formula & space group & case & method & remark & result \\
\hline
rhombohedral LaAlO3 & R-3c & vacancy of Al, charge -3, atom: Al with 6 O at 1.81 to 1.92 Å, 3.8 Å from the defect & PBEsol ΔSCF on r²SCAN geometries & such values missed their lab check, which had only other elements & Al 2p BE shift vs. pristine crystal -0.58 eV \\
corundum (Al₂O₃) & - & substitutional Si on the Al site (Si_Al), charge -1, atom: Al with 6 O at 1.99 to 2.05 Å and 1 Si at 2.35 Å, 2.3 Å from the defect & r²SCAN ΔSCF & such values missed their lab check, which had only other elements & Al 2p BE shift vs. pristine crystal -0.76 eV; initial-state component of the aluminum 2p XPS chemical shift, referenced to the defect-free host -0.38 eV; screening contribution to the Al 2p binding-energy shift with respect to the pristine crystal -0.38 eV \\
amorphous Al2O3 on amorphous InGaZnO4 & - & Al atom (bonded to 5 O at 1.81 to 2.02 Å; 4.7 Å into the amorphous Al2O3 from the interface) in a stack & r²SCAN ΔSCF on HSE06 geometries & atoms' shifts narrowly missed their lab check; one small model of the interface; the frozen core made Al's shifts 12% off in test molecules & Al 2p XPS peak shift towards higher binding energy from the average position inside the amorphous Al₂O₃ 0.44 eV \\
wurtzite AlN & P63mc & vacancy of Al next to interstitial H, charge -2, atom: Al with 4 N at 1.79 to 1.91 Å, 3.1 Å from the defect & r²SCAN ΔSCF & such values missed their lab check, which had only other elements & Al 2p BE shift vs. pristine crystal -1.37 eV; initial-state component of the aluminum 2p XPS chemical shift, referenced to the defect-free host -1.36 eV; screening contribution to the Al 2p binding-energy shift with respect to the pristine crystal -0.01 eV \\
amorphous Al2O3 on amorphous In3GaZn2O8 & - & Al atom (bonded to 4 O at 1.73 to 1.77 Å; 0.5 Å into the amorphous In3GaZn2O8 from the interface) in a stack & PBEsol ΔSCF on HSE06 geometries & atoms' shifts narrowly missed their lab check; one small model of the interface; the frozen core made Al's shifts 12% off in test molecules; includes this model's interface dipole & Al 2p XPS peak shift towards higher binding energy from the average position inside the amorphous Al₂O₃ -0.92 eV; initial-state contribution to the Al 2p core-level shift relative to the mean line inside the amorphous Al₂O₃ -0.80 eV; final-state term of ΔEB(Al 2p) relative to the mean line inside the a-Al₂O₃ -0.12 eV \\
amorphous Al2O3 between TiN(001) electrodes & - & Al atom (bonded to 4 O at 1.74 to 1.78 Å; 4.9 Å into the amorphous Al2O3 from the electrode's outer plane) in a stack & PBEsol ΔSCF on r²SCAN geometries & atoms' shifts narrowly missed their lab check; one small model of the interface; the stack has a lower, rebuilt form; the shift's zero is unsure by a few tenths of an eV; the frozen core made Al's shifts 12% off in test molecules & Al 2p binding energy shift relative to the average in amorphous Al₂O₃ at 3 to 5.5 Å from the metal -0.42 eV; initial-state component of the Al 2p BE shift (vs. mean BE 3–5.5 Å from the metal in a-Al₂O₃) -0.50 eV; final-state contribution to the Al 2p core-level shift relative to the mean line in amorphous Al₂O₃ 3 to 5.5 Å from the metal 0.08 eV \\
Al₂O₃ film on the In₀.₅Ga₀.₅As(110) substrate & - & Al atom (bonded to 4 O at 1.75 to 1.96 Å and 1 As at 2.53 Å; 1.7 Å into the amorphous Al2O3 from the interface) in a stack & r²SCAN ΔSCF on HSE06 geometries & atoms' shifts narrowly missed their lab check; one small model of the interface; the alloy is an ordered stand-in; the frozen core made Al's shifts 12% off in test molecules & Al 2p XPS peak shift towards higher binding energy from the average position inside the amorphous Al₂O₃ -0.81 eV \\
amorphous SiO₂ with an amorphous Al₂O₃ overlayer & - & Al atom (bonded to 4 O at 1.70 to 1.80 Å; 2.3 Å from the defect's centre; at the interface) at interstitial H (charge +1; 1.5 Å into the amorphous SiO2 from the interface) in a stack & r²SCAN ΔSCF on HSE06 geometries & atoms' shifts narrowly missed their lab check; one small model of the interface; includes a wider rearrangement of the stack; the frozen core made Al's shifts 12% off in test molecules; not converged with the cell's size & Al 2p binding energy shift relative to the average inside the defect-free amorphous Al₂O₃ 0.57 eV \\